Computed values

With r2SCAN+rVV10, we obtain for a (11-1)-oriented surface of monoclinic CsHg5Cl11 (C2/m, monoclinic) (half a plane of CsCl2 termination above Cl) a surface energy γ of 0.20 J m⁻².
With r2SCAN, we obtain for the (100) surface of GdTa3O9 (C2/m) (ending in 2 Ta over O) a surface energy γ of 1.70 J m⁻².
Calculations on a (010)-oriented surface of monoclinic Ca2CuF8 (C2/m, monoclinic) (2 F termination above Ca2CuF4) with r2SCAN yield a surface energy γ of 0.34 J m⁻².
Calculations on the (001) surface of Pd3Be (Cmcm) (ending in Pd over PdBe) with r2SCAN yield a surface energy γ of 1.69 J m⁻².